{"compound": "CaScMg2 intermetallic", "space_group": "P4/mmm, #123", "method": "DFT-r2SCAN", "zz component of the Ca electric-field-gradient tensor in its principal axis system [×10²¹ V/m²]": -1.14, "η of the EFG at Ca": 0.00, "size of the Ca NMR quadrupolar coupling CQ [MHz]": 1.13, "max. NQR freq. (Ca) [MHz]": 0.241, "zz component of the Sc electric-field-gradient tensor in its principal axis system [×10²¹ V/m²]": 2.05, "η of the EFG at Sc": 0.00}
{"compound": "Sr2CoMoO6 (strontium cobalt molybdenum oxide)", "space_group": "C2/m, #12", "method": "r²SCAN+U", "zz component of the Sr electric-field-gradient tensor in its principal axis system [×10²¹ V/m²]": -2.49, "η of the EFG at Sr": 0.61, "size of the Sr NMR quadrupolar coupling CQ [MHz]": 18.4, "max. NQR freq. (Sr) [MHz]": 2.97, "zz component of the Co electric-field-gradient tensor in its principal axis system [×10²¹ V/m²]": 10.4, "η of the EFG at Co": 0.09}